Calculated properties

vdW-DF2 predicts that a neutral missing scandium atom (site 2 of 2) in YSc4N5 (space group R-3m, rhombohedral) (relative to the pure elements, supercell of 30 atoms) (remark: doubtful: it includes the strain energy of another functional's geometry) has an E_f of 8.75 eV.
EAM (force field) predicts that Fe4Ni (space group C2/m, monoclinic) (remark: without LO-TO splitting) has an ω_max(Γ) of 370 cm⁻¹.
WC predicts that a neutral silver self-interstitial in rock-salt AgCl (calculated in a cell of 32 atoms) has a calculated largest spacing between adjacent energy levels near the Fermi level of 0.428 eV and a calculated HOMO-LUMO energy gap ΔEHL of 0.000 eV. Experiment gives undoped AgCl (Fm-3m) a band gap of 3.28 eV.
PBE0@PBE predicts that GeSi5N8 (space group Pm) has a calculated largest spacing between adjacent energy levels near the Fermi level of 6.174 eV and a calculated HOMO-LUMO energy gap ΔEHL of 6.174 eV.